MgPtCuSn (space group F-43m) was studied in MS2 (remark: doubtful: it includes the strain energy of another functional's geometry), where its heat of formation equals -0.42 eV/atom. Within LDA, ScZn3GaO6 (space group R3m) (remark: doubtful: it includes the strain energy of another functional's geometry) is found to have a heat of formation of -2.34 eV/atom. Within r2SCAN, TlLaF4 (space group P4/mmm) is found to have a heat of formation of -3.63 eV/atom. Within MS0, Ca2OsO6 (space group P-3) is found to have a heat of formation of -1.94 eV/atom. ZnGdPtGe2 (space group I-4m2) was studied in HSE06, where its heat of formation equals -0.77 eV/atom. CsScCdI6 (space group P312) was studied in PBEsol, where its heat of formation equals -1.29 eV/atom. BaSrNi2Si2 (space group Imma) was studied in PBEsol, where its heat of formation equals -0.54 eV/atom. Within LDA, LiS8 (space group C2/m) is found to have a heat of formation of -0.45 eV/atom.